Q: What does r2SCAN+rVV10 give for the (100) Ru2NiCuAl4 surface in I4mm (10.0 Å film)?
A: The work function is 4.99 eV.